| Compound | Space group | System | Method | Remark | Result |
|---|---|---|---|---|---|
| KEuPdO₃ (potassium europium palladium oxide) | No. 12 | at 300 kelvin | r2SCAN | - | lattice thermal conductivity along the a axis 4.3 W/m-K; κ_L,b 4.5 W/m-K; c-axis phonon thermal conductivity k_ph 1.4 W/m-K |
| LiNbO3-type ZnSnO3 | R3c | - | r2SCAN | - | ordinary refractive index 2.091; refractive index n_c (E ∥ c) 2.057 |
| Sr₅Bi₂O₂ (strontium bismuth oxide) | No. 123 | - | HSE06 | - | optical permittivity ε_opt 7.30; index of refraction (n) 2.70; birefringence magnitude 0.221; reflectance R (hν < E_g) 0.211; α_e 41.5 Å³ per formula unit |
| BaMnTeO₆ | No. 149 | - | r²SCAN+U | without LO-TO splitting | ω_max(Γ) 694 cm^-1 |
| ordered In₀.₅Al₀.₅Te | No. 140 | holes in the valence band | r²SCAN + spin-orbit coupling | The undoped crystal's own electrons and holes change the coefficient by 10 μV/K or more up to 10¹⁹ per cm³ at 300 K, up to 10¹⁹ at 600 K and up to 10²⁰ at 900 K, and the second set's often at heavier doping and lower temperature too. Those values hang on the gap, and on giving electrons and holes the same relaxation time. r2SCAN usually makes a gap too narrow. HSE06 gives these bands a gap of 0.18 eV | Seebeck coefficient α for a doping density of 1e+18/cm³ at 300 K 106 μV K⁻¹; Seebeck coefficient α for a doping density of 1e+19/cm³ at 300 K 212 μV K⁻¹; Seebeck coefficient α for a doping density of 1e+20/cm³ at 300 K 89 μV K⁻¹; Seebeck coefficient α for a doping density of 1e+21/cm³ at 300 K 17 μV K⁻¹ |
| TiV₂MoO₆ (titanium vanadium molybdenum oxide) | No. 146 | - | r²SCAN+U | without LO-TO splitting | ω_max(Γ) 660 cm^-1 |
| YInWO₆ (yttrium indium tungsten oxide) | No. 102 | holes in the valence band | HSE06 + spin-orbit coupling | - | Seebeck coefficient α for a doping density of 1e+18/cm³ at 600 K 690 μV K⁻¹; Seebeck coefficient α for a doping density of 1e+19/cm³ at 600 K 492 μV K⁻¹; Seebeck coefficient α for a doping density of 1e+20/cm³ at 600 K 296 μV K⁻¹; Seebeck coefficient α for a doping density of 1e+21/cm³ at 600 K 122 μV K⁻¹ |
| alpha-manganese monosulfide | No. 225 | - | r2SCAN | - | mean linear CTE at 300 K 14.6 10⁻⁶/K; average linear thermal expansion coefficient between 300 and 1000 K 15.3 10⁻⁶/K; direction-averaged linear thermal expansivity at 300 K from a full quasi-harmonic calculation 15.7 10⁻⁶/K; thermodynamic Gruneisen parameter (300 K) 1.61; thermal pressure coefficient at 300 K 3.6 MPa/K; ΔV_ZP/V_static 0.61 % of volume |
| xenotime YPO4 | I41/amd | electrons | HSE06 + spin-orbit coupling | - | Seebeck coefficient α for a doping density of 1e+18/cm³ at 900 K -814 μV K⁻¹; Seebeck coefficient α for a doping density of 1e+19/cm³ at 900 K -616 μV K⁻¹; Seebeck coefficient α for a doping density of 1e+20/cm³ at 900 K -418 μV K⁻¹; Seebeck coefficient α for a doping density of 1e+21/cm³ at 900 K -225 μV K⁻¹ |
| AgCuPtO₄ (silver copper platinum oxide) | No. 12 | at 600 kelvin | r2SCAN | - | median v_g of heat-carrying phonons along the direction of lowest κ 1.4 km s⁻¹; median lifetime of heat-carrying phonons along the direction of lowest thermal conductivity 4.3 ps |
| Mg2VO3 | Immm | - | r²SCAN+U | - | shortest Mg–O bond length 2.08 Å; shortest V–O bond length 2.13 Å |
| CeSe₂Br₂ | No. 12 | - | r²SCAN+rVV10 | - | rms displacement of Ce along the a axis at 298 K 0.123 Å; u_rms(Ce) along b at 298 K 0.111 Å; rms thermal displacement of Ce atoms parallel to c at 298 K 0.142 Å; rms displacement of Se along the a axis at 298 K 0.166 Å; u_rms(Se) along b at 298 K 0.150 Å; rms thermal displacement of Se atoms parallel to c at 298 K 0.180 Å |
| SrCuSeF | No. 129 | - | r2SCAN | - | vibrational free energy at 50 K 28 meV atom⁻¹; vibrational free energy at 100 K 23 meV atom⁻¹; vibrational free energy at 200 K 0.0 meV atom⁻¹; vibrational free energy at 298 K -33 meV atom⁻¹; vibrational free energy at 600 K -178 meV atom⁻¹; vibrational free energy at 1000 K -430 meV atom⁻¹ |
| β-gallium monosulfide | No. 194 | holes in the valence band | PBEsol on HSE06 bands | - | total DOS mass m_d* at T = 300 K 1.1 m_0; effective DOS at 300 K 3.1 ×10¹⁹ per cm³; calculated Seebeck coefficient S at 300 K and 1 × 10¹⁸ cm⁻³ 450 μV K⁻¹; calculated maximum power factor S²σ at T = 300 K 7.2 μW/(cm K²); optical permittivity ε_opt 5.90; low-frequency dielectric constant ε(0) 8.2 |
| SrGa₂Sb₂O₇ | No. 155 | holes in the valence band | HSE06 + spin-orbit coupling | - | Seebeck coefficient α for a doping density of 1e+18/cm³ at 300 K 560 μV K⁻¹; Seebeck coefficient α for a doping density of 1e+19/cm³ at 300 K 364 μV K⁻¹; Seebeck coefficient α for a doping density of 1e+20/cm³ at 300 K 181 μV K⁻¹; Seebeck coefficient α for a doping density of 1e+21/cm³ at 300 K 84 μV K⁻¹ |
| ZnC₈O₄F₄·4H₂O | No. 2 | holes in the valence band | r²SCAN + spin-orbit coupling | The holes are so heavy that they may hop rather than move in bands, which the calculation assumes | Seebeck coefficient α for a doping density of 1e+18/cm³ at 600 K 766 μV K⁻¹; Seebeck coefficient α for a doping density of 1e+19/cm³ at 600 K 568 μV K⁻¹; Seebeck coefficient α for a doping density of 1e+20/cm³ at 600 K 369 μV K⁻¹; Seebeck coefficient α for a doping density of 1e+21/cm³ at 600 K 162 μV K⁻¹ |
| barium trisulfide (BaS₃) | No. 113 | - | r²SCAN+rVV10 and r²SCAN | - | elastic tensor component C11 69.5 GPa; elastic tensor component C12 37.8 GPa; elastic tensor component C13 24.2 GPa; elastic tensor component C33 68.9 GPa; elastic tensor component C44 28.5 GPa; elastic tensor component C66 40.2 GPa |
| pentacopper silicide (Cu₅Si) | No. 65 | - | r2SCAN | - | pressure dependence ∂ν_i/∂P of the highest-frequency vibration 3.8 cm-1/GPa; −∂ln ν/∂ln V for the topmost phonon mode 2.22; lowest Grüneisen parameter among modes from 50 cm-1 upward 1.93; volumetric elastic modulus 164 GPa |
| Ba₃MnTi₂O₉ (barium manganese titanium oxide) | No. 186 | at 600 kelvin | r²SCAN+U | - | frequency at 50% cumulative lattice thermal conductivity 61 cm^-1; frequency at 90% cumulative lattice thermal conductivity 220 cm^-1 |
| Rb₃BAs₂ | No. 15 | holes in the valence band | HSE06 + spin-orbit coupling | - | Seebeck coefficient α for a doping density of 1e+18/cm³ at 600 K 681 μV K⁻¹; Seebeck coefficient α for a doping density of 1e+19/cm³ at 600 K 483 μV K⁻¹; Seebeck coefficient α for a doping density of 1e+20/cm³ at 600 K 289 μV K⁻¹; Seebeck coefficient α for a doping density of 1e+21/cm³ at 600 K 115 μV K⁻¹ |
| La₂Pd₂O₅ (lanthanum palladium oxide) | No. 84 | - | r2SCAN | - | mean linear CTE at 300 K 8.7 10⁻⁶/K; average linear thermal expansion coefficient between 300 and 1000 K 9.8 10⁻⁶/K; direction-averaged linear thermal expansivity at 300 K from a full quasi-harmonic calculation 9.1 10⁻⁶/K; thermodynamic Gruneisen parameter (300 K) 1.51; thermal pressure coefficient at 300 K 3.6 MPa/K; ΔV_ZP/V_static 0.62 % of volume |
| BaNiF₅ (barium nickel fluoride) | No. 19 | - | r²SCAN+U | without LO-TO splitting | ω_max(Γ) 637 cm^-1 |
| CaTe₃O₈ | No. 15 | electrons as charge carriers | r²SCAN + spin-orbit coupling | - | (S²σ/τ)_max at T = 300 K 16 ×10¹⁰ W/(m K² s); (S²σ/τ)_max at T = 600 K 35 ×10¹⁰ W/(m K² s); (S²σ/τ)_max at T = 900 K 49 ×10¹⁰ W/(m K² s) |
| Bi₄GeTe₇ | No. 164 | - | r²SCAN+rVV10 | - | c_v at 298 K 0.164 J g⁻¹ K⁻¹ |